Crystal	Symmetry	Method	Result
SnO2Se2Cl8	C2/c, No. 15	r2SCAN+rVV10	nearest neighbours (O–Se) 1.67 Å; nearest neighbours (Sn–O) 2.16 Å; nearest neighbours (Se–Cl) 2.17 Å; nearest neighbours (Sn–Cl) 2.38 Å
CrRh4Ga3	R-3m, No. 166	DFT-r2SCAN	resistivity times mean free path along worst axis 65.2 ×10⁻¹⁶ Ω m²
ScPd5B	P4/mmm	DFT-r2SCAN	unscreened plasma energy of free electrons 4.00 eV; least unscreened plasma energy over polarisations 3.71 eV; lowest plasmon 9.39 eV; sunlight absorbed by an opaque piece 47 %; daylight through a 10 nm film 19 %; width of hyperbolic range 0.00 eV
Ti2Fe3Sb2	R3m, No. 160	DFT-r2SCAN	bulk over shear modulus 0.98; longitudinal sound speed 5.05 km/s; transverse sound speed 3.32 km/s; mean sound speed 3.64 km/s; Debye temperature 437 K; minimum lattice thermal conductivity 1.1 W/(m K)